Calculated properties

ωB97M-V//ωB97X-D3(BJ) predicts that gaseous GaCl(NMe3) (name: chloro(trimethylamine)gallium) has a Ga 4s share of the orbital emptied by vertical ionization of 37 %, a N 2p share of the orbital emptied by vertical ionization of 19 %, a Cl 3p share of the orbital emptied by vertical ionization of 18 %, a Ga 4p share of the orbital emptied by vertical ionization of 13 %, a H 1s share of the orbital emptied by vertical ionization of 5 % and a root-mean-square radius of the orbital emptied by vertical ionization of 2.1 Å.
r²SCAN on HSE06 geometries gives As on Si's site next to a vacancy of C in 4H-SiC (space group P63mc) (4H polytype, charge 0, spin 1/2, on the hexagonal site of Si and the quasi-cubic site of C, about Cs symmetry, nucleus: Si with 4 C at 1.88 to 1.89 Å, 3.05 Å from the atom with the most spin) (remark: the isotropic part lacks core polarization) an isotropic ²⁹Si hyperfine coupling a of -27.5 MHz and an axial ²⁹Si hyperfine coupling b (A∥ = a + 2b) of -2.96 MHz.